DFT results

Compound & Symmetry & System & Method & DOS near E$_{F}$ (about ±0.4 eV) [states/eV per atom] \\
\hline
Sc$_{2}$PBi & P6$_{3}$/mmc & Sb incorporated on the Bi sublattice (Sb$_{\mathrm{Bi}}$), 1 in 8 & vdW-DF2 & 0.467 \\
Zr$_{2}$Hf$_{6}$N & Fm-3m & - & MS1 & 1.014 \\
PdIr$_{2}$Y$_{4}$ & R-3m & Lu incorporated on the Y sublattice (Lu$_{\mathrm{Y}}$) (7-fold site), 1 in 16 & GGA-PBEsol & 0.513 \\
Ba4PtP & C2/c & - & r²SCAN & 0.780 \\